Computed values

Formula	Functional	Remark	log₁₀ of the forward rate constant k_f (s⁻¹) at 200 °C	log₁₀ of the forward rate constant k_f (s⁻¹) at 300 °C	log₁₀ of the forward rate constant k_f (s⁻¹) at 400 °C	log10 of the reverse rate coefficient in s⁻¹ per surface site at 300 °C, for unit coverages of the reacting species
the reaction HfHN* → HfH* + N* on Hf/N-terminated HfN(100)	harmonic transition-state theory on RPBE//rev-vdW-DF2	the program warned about an electronic state; the saddle has no imaginary mode on a rigid slab	-18.2	-12.8	-9.1	12.4